crystal & space group & system & method & remark & total (electronic + ionic) dielectric constant & experiment \\
\hline
wurtzite ZnS & - & +2% (0001) biaxial strain, out-of-plane dimension fixed & DFT (PBE) & - & 9.8 & unstrained ZnS (ZnS type): static permittivity = 8.3 \\
CaZn2P2 & P-3m1 & +1.5% biaxial strain in the (11-20) plane & DFT (PBEsol) & doubtful & 20.2 & - \\
Hf$_{2}$ZrTiO$_{8}$ & I$\bar{4}$2m, tetragonal & - & DFT (PBEsol) & - & 51.7 & - \\
ordered ZnS$_{0.5}$Se$_{0.5}$ & P3m1, trigonal & - & DFT (PBE) & - & 10.0 & - \\
BeTeO$_{4}$ & I$\bar{4}$, tetragonal & [100], [001] shear strain component = +3.6% & r2SCAN meta-GGA & - & 5.2 & - \\
Mg6S3Te2Se & P31m & - & DFT (PBE) & - & 7.8 & - \\
Ga3AlN4 & Amm2 & +1% uniaxial strain along [010] & DFT (PBEsol) & - & 10.0 & - \\
beta-Si3N4 & P63/m & started as P63 & DFT (PBE) & - & 8.1 & static permittivity = 7.9 (β, ceramic, 298 K) \\
cubic perovskite BaZrO$_{3}$ & - & (110)-plane biaxial strain: +1% & DFT (PBEsol) & doubtful & 67.1 & unstrained BaZrO3 (Pm-3m): static permittivity = 39 \\
CsKO & F-43m & - & DFT-LDA & - & 11.2 & - \\
ordered CdS$_{0.5}$Se$_{0.5}$ & R3m, rhombohedral & - & DFT (PBEsol) & doubtful & 10.9 & - \\
cubic perovskite CsHgF3 & Pm-3m & - & DFT (PBEsol) & - & 15.0 & - \\
rutile (TiO$_{2}$) & - & (100)-plane biaxial strain: -1.2% & DFT (PBEsol) & - & 247.1 & unstrained TiO2 (rutile, P42/mnm): static permittivity = 114 (powder state) \\
GeSiO4 & Cmmm & +1.6% uniaxial strain along [100] & DFT (PBEsol) & - & 12.7 & - \\
SnF$_{2}$ & Fm$\bar{3}$m, cubic & - & DFT-LDA & - & 204.3 & - \\
CaSnMoO6 & P312 & - & DFT (PBEsol) & - & 25.4 & - \\
wurtzite BeS & - & - & DFT (PBEsol) & - & 7.2 & - \\
wurtzite CdS & P6$_{3}$mc, hexagonal & (0001)-plane biaxial strain: +1.5% & DFT (PBE) & doubtful & 10.5 & unstrained CdS (P63mc): static permittivity = 8.9 (300 K) \\
Cs$_{2}$Rb$_{2}$Cl$_{3}$Br & P4mm, tetragonal & - & DFT (PBE) & - & 10.7 & - \\
Cs2HgF4 & I4/mmm & -3% biaxial strain in the (001) plane & DFT-LDA & - & 10.6 & - \\
zinc-blende ZnTe & - & - & DFT (PBE) & doubtful & 12.1 & static permittivity = 9.7 (cubic, 298 K) \\
aluminum chloride & C2/m, no. 12 & +2% biaxial strain in the (001) plane, other dimensions held & PBE+D3(BJ) & - & 5.7 & - \\
AlBN$_{2}$ & Cm, monoclinic & (001)-plane biaxial strain: -0.5% & DFT (PBE) & - & 10.7 & - \\
ordered Ge$_{0.5}$Si$_{0.5}$C & P3m1, trigonal & (0001)-plane biaxial strain: +1% & DFT (PBEsol) & - & 10.9 & - \\